First-principles data

## Ba$_{2}$Au$_{3}$Ga$_{4}$Al (P$\bar{4}$m2)
DFT-r2SCAN results
Ba 5d partial density of states at the Fermi level per eV per Ba atom: 0.58
Au 5d partial density of states at the Fermi level per eV per Au atom: 0.10
Ga 4s partial density of states at the Fermi level per eV per Ga atom: 0.047
Ga 4p partial density of states at the Fermi level per eV per Ga atom: 0.58
Al 3p partial density of states at the Fermi level per eV per Al atom: 0.24

## ordered Zr$_{0.5}$Ti$_{2.5}$Zn$_{2}$ (P4/mmm)
DFT-r2SCAN results
Zr 4d partial density of states at the Fermi level per eV per Zr atom: 0.53
Ti 3d partial density of states at the Fermi level per eV per Ti atom: 0.78
Zn 3d partial density of states at the Fermi level per eV per Zn atom: 0.009

## Ta3S5 (P1)
DFT-r2SCAN results
Ta 5d partial density of states at the Fermi level per eV per Ta atom: 0.11
S 3p partial density of states at the Fermi level per eV per S atom: 0.018

## Pd$_{3}$BiAs (Immm)
DFT-r2SCAN results
Pd 4d partial density of states at the Fermi level per eV per Pd atom: 0.30
Bi 6s partial density of states at the Fermi level per eV per Bi atom: 0.064
Bi 6p partial density of states at the Fermi level per eV per Bi atom: 0.55
As 4s partial density of states at the Fermi level per eV per As atom: 0.088
As 4p partial density of states at the Fermi level per eV per As atom: 0.51

## TaCrNi$_{14}$ (P4/mmm)
DFT-r2SCAN results
Ta 5d partial density of states at the Fermi level per eV per Ta atom: 0.29
Cr 3d partial density of states at the Fermi level per eV per Cr atom: 1.23
Ni 3d partial density of states at the Fermi level per eV per Ni atom: 1.19

## Y$_{2}$CuSe (Cmcm)
DFT-r2SCAN results
Y 4d partial density of states at the Fermi level per eV per Y atom: 0.75
Cu 3d partial density of states at the Fermi level per eV per Cu atom: 0.078
Se 4p partial density of states at the Fermi level per eV per Se atom: 0.072

## TiTa$_{3}$ (P4/mmm)
DFT-r2SCAN results
Ti 3d partial density of states at the Fermi level per eV per Ti atom: 1.34
Ta 5d partial density of states at the Fermi level per eV per Ta atom: 1.01

## Ca$_{5}$PuTe$_{6}$ (C2/m)
r2SCAN+rVV10 results
Ca 3d partial density of states at the Fermi level per eV per Ca atom: 0.15
Pu 6d partial density of states at the Fermi level per eV per Pu atom: 0.25
Pu 5f partial density of states at the Fermi level per eV per Pu atom: 3.32
Te 5s partial density of states at the Fermi level per eV per Te atom: 0.001
Te 5p partial density of states at the Fermi level per eV per Te atom: 0.020